First-principles data

HfZrO4 [Pmmn], (100) surface, 8.9 Å film / GGA-PBE / calculated VBM–CBM gap: 3.07 eV
Cr2BaAs2(101) slab [#139], 11.4 Å film / SevenNet-0 (machine-learned potential) (remark: not the ground state) / surface energy: 0.61 J/m^2
molybdenum mononitride(10-10) slab [#194], 5.0 Å film / GGA-PBE / average nearest-neighbor distance ⟨d_NN⟩: 2.077 angstrom / film thickness (nucleus to nucleus): 3.873 angstrom / shortest interatomic distance: 2.062 angstrom
L12 PdFe3(111) slab, 8.6 Å film / GGA-PBE / magnetic moment per atom: 2.21 μB per atom